According to r²SCAN ΔSCF on r²SCAN+rVV10 geometries, a Si atom (in C3H11HfO3Si; bonded to O and 3 C) of the adsorbed product of the step Hf-O-H* + SiMe3(NMe2) → Hf-O-SiMe3* + HNMe2 (earlier: HfCl4 binds at O-H and loses Cl as HCl, then H2O replaces the grafted group's Cl with OH, releasing HCl (three times)) on silanol-terminated SiO2 (α-cristobalite, (101) face) with 4.9 single ≡Si–OH sites per nm² (coverage 0.61 per nm²) (remark: not checked against measurements; the product may have lower forms) has a Si 2p3/2 binding energy minus that of Si coordinated by one N and 3 C in gas-phase N-(trimethylsilyl)dimethylamine of 0.27 eV, an initial-state part of the Si 2p3/2 shift (relative to Si bonded to N and 3 C in gaseous SiMe3(NMe2)) of 0.80 eV and a final-state (screening) part of the Si 2p3/2 shift (relative to Si bonded to N and 3 C in gaseous SiMe3(NMe2)) of -0.53 eV.
According to r²SCAN ΔSCF on r²SCAN+rVV10 geometries, a Si atom (bonded to 3 H and N) of intact adsorbed SiH3(NMe2) on Ru(0001), with a quarter layer of O in hcp hollows (2×2) (coverage 0.99 per nm²) (remark: not checked against measurements; at best metastable, as a reacted form is lower) has a core-level Si 2p3/2 binding-energy shift (relative to Si bonded to 3 H and N in gaseous SiH3(NMe2), after adding the adsorbate-free surface's work function) of -0.70 eV, an initial-state part of the Si 2p3/2 shift (relative to Si bonded to 3 H and N in gaseous SiH3(NMe2), after adding the adsorbate-free surface's work function) of 1.48 eV and a final-state (screening) part of the Si 2p3/2 shift (relative to Si bonded to 3 H and N in gaseous SiH3(NMe2), after adding the adsorbate-free surface's work function) of -2.18 eV.
At the PBEsol ΔSCF on r²SCAN+rVV10 geometries level, a Si atom (in Cl2Si; bonded to 2 Cl, and to 2 O of the surface) of reacted SiCl4 (split into Cl2Si (on O) and 2 × Cl (on Al)) on bare a-Al2O3 (coverage 0.90 per nm²) (remark: not checked against measurements; one small patch, and a learned potential made the glass; other products may be lower) shows an E_B(Si 2p3/2) − E_B(Si 2p3/2 of Si bonded to 4 Cl in gas-phase SiCl4) of -0.53 eV.